DFT results

| formula | system | theory | remark | result |
|---|---|---|---|---|
| hexagonal La$_2$O$_3$ | Zr–O complex ($\mathrm{Zr_{La}}$–$\mathrm{O_{i}}$), charge +2, spin 1/2, about C1 symmetry, nucleus: O with 1 Zr at 2.10 Å, 1 O at 2.41 Å and 3 La at 2.52 to 2.57 Å, 2.41 Å from the atom with the most spin | r2SCAN on HSE06 geometries | in a test radical the isotropic part was over 25% off the all-electron value | isotropic ¹⁷O hyperfine coupling a -27.5 MHz; axial ¹⁷O hyperfine coupling b (A∥ = a + 2b) -23.4 MHz |
| amorphous In-Ga-Zn oxide (In:Ga:Zn = 2:1:1) | In atom (bonded to 6 O; 3.16 Å from the defect) at interstitial H (charge -1; as H on metal; nearest metals In at 1.8 Å, Ga at 1.9 Å, Ga at 2.7 Å, Ga at 3.2 Å and In at 3.2 Å) | r²SCAN | not checked against measurements; a learned potential made the glass; the structure isn't a minimum in HSE06; usually not the lowest form at this charge; includes a lasting rearrangement of the glass; without the cell's charged background, about 0.2 eV higher per unit of positive charge; with the core hole its sign may differ | initial-state In 1s binding-energy shift (relative to its element's mean in the defect-free film) 0.23 eV; initial-state In 1s binding-energy shift (relative to the same atom without the defect) -0.01 eV |
| gas-phase dissociative ionization e⁻ + Hf(CF3)(NMe2)3 → Hf(NMe2)3 + CF3⁺ + 2 e⁻ | - | B2GP-PLYP-D3(BJ)//ωB97X-D3(BJ) | not checked against measurements | thermochemical threshold energy at 0 K 12.85 eV |
| bilayer of ZrSSe (Se-Zr-S from the bottom) on ZrSSe (S-Zr-Se from the bottom) midway between AbC AbC and AbC BcA stacking | bottom-up stacking notation, uppercase anions | LDA | not checked against measurements | energy relative to AbC AbC stacking 45.05 meV per unit cell; interlayer spacing between the facing atomic planes 3.016 Å |
| Sb$_2$Te$_3$ | knocked-on tellurium atom, tetradymite structure, primary knock-on atom coordinated by 6 Sb, 140-atom simulation cell at 0 K with the r2SCAN+rVV10 lattice, recoil roughly parallel to one bond, toward the neighbour (about 3° off), 3° from the nearest bond direction, 132° from [0001], straight-line path passing 0.2 Å from the Sb atom 3.2 Å ahead, single 9.09 eV recoil event | r2SCAN molecular dynamics | - | distance of the struck atom from its site (at 881.56 fs) 0.24 Å |
| SiO2 on Si(111) | O atom (bonded to 2 Si at 1.62 to 1.67 Å with an angle of 137°; 3.2 Å from the defect's centre; 0.8 Å into the amorphous SiO2 from the interface) at interstitial H (charge -1; 2.4 Å into the amorphous SiO2 from the interface) in a stack | HSE | one small model of the interface; a bond of the stack has broken | intrinsic-atomic-orbital (IAO) charge of O (ground state) -0.90 e |
| bare Al(111) | ordered monolayer of the phosphonic acid C11H25O3P (R-PO(OH)2 → RPO3H* + ½ H2, R = undecyl), 4.84 molecules per nm², 1 per cell | BEEF-vdW on rev-vdW-DF2 geometries | not checked against measurements | work function of the uncoated surface 4.32 eV |
| amorphous InGaZnO4 of low density (5.24 g/cm³) | O atom (of a hydroxyl; neighbours Zn at 1.90 Å (which has 4 O), In at 2.14 Å (5 O); H at 0.972 Å; 0.97 Å from the defect) at interstitial H (charge +1; as a hydroxyl; nearest metals Zn at 2.5 Å, In at 2.7 Å, Zn at 3.0 Å, Zn at 3.1 Å and Ga at 3.4 Å), 1 eV broadening, energy scale calibrated to ZnO's measured peak | r2SCAN with a full core hole | such values missed their lab check; a learned potential made the glass; includes a lasting rearrangement of the glass | onset of the O K-edge absorption (where the cross-section reaches 0.25 Mb) 533.32 eV; centroid of the O K-edge absorption (over 528 to 548 eV) 539.23 eV; peak energy of the O K-edge absorption (1st of 2 peaks) 537.5 eV; peak energy of the O K-edge absorption (2nd of 2 peaks) 545.1 eV |